Calculated properties

1. GaRuSc in P-62m, no. 189, neutral Ga-on-Sc antisite defect, 27-atom supercell: DFT-HSE06 electronic density of states near the Fermi level (within about 0.4 eV) 0.362 states/eV per atom
2. Al3Au7 in P6_3mc, no. 186: DFT (LDA) electronic density of states near the Fermi level (within about 0.4 eV) 0.280 states/eV per atom
3. Y5N in R-3m, no. 166: DFT-PBEsol electronic density of states near the Fermi level (within about 0.4 eV) 1.072 states/eV per atom
4. arsenic monoselenide in Fm-3m, no. 225: optB88-vdW electronic density of states near the Fermi level (within about 0.4 eV) 0.615 states/eV per atom
5. r-Al2Ti: DFT-r2SCAN electronic density of states near the Fermi level (within about 0.4 eV) 0.418 states/eV per atom
6. TiHfSe3Te in P2_1/m, no. 11, Bi on the Ti site, 1-in-4 replacement: rVV10 (remark: doubtful: the average over energy may be far from the value at the Fermi level itself, and can even change the other way) electronic density of states near the Fermi level (within about 0.4 eV) 0.332 states/eV per atom
7. W4TaGe2Si8 in I4/mmm, no. 139, Ga on the Ge site, dopant: Ga, 12.5%: r2SCAN+rVV10+SOC electronic density of states near the Fermi level (within about 0.4 eV) 0.166 states/eV per atom
8. RuNi2Cu in P-6m2: HISS electronic density of states near the Fermi level (within about 0.4 eV) 0.572 states/eV per atom